Computed values

| compound | space group | theory | mean Bader basin volume (Rb) [Å³] | mean Bader basin volume (Ce) [Å³] | mean Bader basin volume (Th) [Å³] | mean Bader basin volume (S) [Å³] |
|---|---|---|---|---|---|---|
| Rb2CeThS4 | P2/m | r2SCAN+rVV10 | 27.7 | 21.5 | 22.3 | 33.1 |